Simulation summary

monoclinic Eu(BF4)2 (space group C2/m) by DFT-r2SCAN => magnetisation 0.64 T
monoclinic La6SiAs2Se3 (space group C2/m) by r2SCAN+rVV10 => mean Bader basin volume (La) 23.4 Å³, mean Bader basin volume (Si) 35.6 Å³, mean Bader basin volume (As) 35.0 Å³, mean Bader basin volume (Se) 34.3 Å³
cubic francium lithium molybdenum fluoride Fr2LiMoF6 (space group Fm-3m) by r2SCAN+U => mean Bader charge (Fr) 0.94 e, mean Bader charge (Li) 0.95 e, mean Bader charge (Mo) 2.14 e, mean Bader charge (F) -0.83 e
tetragonal intermetallic Hf2Pd9In (space group P4/mmm) by DFT-r2SCAN => mean Bader basin volume (Hf) 12.4 Å³, mean Bader basin volume (Pd) 16.7 Å³, mean Bader basin volume (In) 14.9 Å³
tetragonal strontium copper gold arsenide Sr2CuAu3As4 (space group P-4m2) by DFT-r2SCAN => permittivity at 633 nm (ε1) 6.4, permittivity at 633 nm (ε2) 12
RbTlAgCl6 (space group C2) by r2SCAN+rVV10 => mean Bader basin volume (Rb) 28.9 Å³, mean Bader basin volume (Tl) 18.0 Å³, mean Bader basin volume (Ag) 17.0 Å³, mean Bader basin volume (Cl) 33.1 Å³
rhombohedral lithium samarium yttrium sulfide Li4SmY3S8 (space group R-3m) by r2SCAN shifted to the HSE06 gap => refractive index at 589 nm (across c) 2.48, refractive index at 589 nm (along c) 2.37
monoclinic potassium erbium yttrium oxide K3ErY2O6 (space group C2/m) by r2SCAN shifted to the HSE06 gap => refractive index at 589 nm (perpendicular to the ab plane) 1.77, refractive index at 589 nm (along a) 1.84, refractive index at 589 nm (along b) 1.84